Calculated properties

Crystal & Symmetry & System & Functional & Result \\
\hline
Ga2Ca6As2Se5 & P6_3/mmc, #194 & - & DD-r²SCANH with spin-orbit coupling & theoretical energy band gap 1.59 eV \\
HfGaScSe4 & P2_1/m, #11 & element: Se & r²SCAN+rVV10 & E_f(V_Se) at the surface 4.07 eV \\
AlTe & P6_3/mmc, #194 & - & HSE06 & magnetic moment per atom 0.00 μ_B/atom \\
GaFeSr3O6 & Cmmm, #65 & O interstitial (O_{i}) & r²SCAN+U & E_bind (single O interstitial) 0.65 eV; excess volume of the cell with one added O atom over the pristine cell -0.6 Å³; ΔM_tot of the cell on adding one O atom 0.00 Bohr magnetons; abs(ΔV) for one added O atom 0.6 Å³ \\
CuNi2Y2LaSi5S & Pmmn, #59 & - & r2SCAN & incompressibility 113 GPa \\
B2 RuTi & Pm-3m, #221 & isolated Pd solute atom & r2SCAN & heat of solution of palladium on the ruthenium sublattice -0.63 eV; enthalpy of solution of Pd substituting for Ru at the solubility limit 0.40 eV; misfit volume of substitutional palladium on the ruthenium sublattice 1.8 Å³; Pd–vacancy binding energy for Pd on the Ru site 0.22 eV \\
RhNi3Se8(10-11) surface & R-3, #148 & slab: large & BEEF-vdW, on RPBE's structures & E_ads(S) from BEEF-vdW 0.16 eV \\
CuAg2PS4 & I-42m, #121 & - & an optimally tuned hybrid with spin-orbit coupling & theoretical energy band gap 2.27 eV \\
Be4Pt2Ni3 & I4/mmm, #139 & neutral vacancy on the Pt sublattice (V_{Pt}) & r2SCAN & total magnetic moment difference (cell with one vacancy minus perfect cell) -2.12 Bohr magnetons \\
V17Ca3O20(001) surface & C2/m, #12 & on: cation & r²SCAN+U & oxygen adatom adsorption energy Ead at a cationic metal or metalloid site -1.19 eV \\
Ba2As & R3m, #160 & - & r²SCAN+rVV10 & ΔEf -0.97 eV atom⁻¹ \\
15R-SiC & R3m & - & the study of doping limits (r²SCAN, against HSE06's band edges) & p-type Fermi-level pinning energy above the valence-band maximum -0.66 eV; n-type Fermi-level pinning position below the conduction band edge -1.64 eV \\
TlSc3S5 & P21/m & (10-1) surface & the study of adsorption in HSE06+D4 (starting from r²SCAN's structures) & HSE06-D4 adsorption energy of CO -0.56 eV \\
Nb3P2N2 & P-6m2, #187 & - & r2SCAN & ΔEf -0.90 eV atom⁻¹ \\
Li2CuZn & Fm-3m & - & r2SCAN & magnetic moment per atom 0.00 μ_B/atom \\
NaCoTiO4 & P21/m & - & r2SCAN & density 4.04 g/cm³; energy above the lowest-energy combination of other phases 23 meV atom⁻¹; E_coh per atom 5.45 eV atom⁻¹ \\